First-principles data

Q: What does HSE06 hybrid DFT give for ZnGa2SiAs4 (space group No. 121)?
A: The volume is 22 Å³ per atom.

Q: What does r2SCAN meta-GGA give for Ag3InGa2Se6 (space group No. 12)?
A: The volume is 21 Å³ per atom.

Q: What does HSE06 hybrid DFT give for ordered Y2Te0.5S0.5Se2 (space group No. 8)?
A: The volume is 29 Å³ per atom.

Task: estimate the PET-OMAD-S (machine-learned potential) result for Sn3Sb2As (space group No. 139).
Answer: volume 27 Å³ per atom

Task: estimate the r2SCAN meta-GGA result for Ag4CuAuV2Te8 (space group I-4m2).
Answer: volume 31 Å³ per atom

Task: estimate the r2SCAN+rVV10 result for CsAcS2 (space group No. 160).
Answer: volume 35 Å³ per atom

Task: estimate the HSE06+D3 result for La4H8Br3Cl (space group Pm).
Answer: volume 18 Å³ per atom

Task: estimate the DFT (PBEsol) result for In5SnAs3Te (space group P1).
Answer: volume 31 Å³ per atom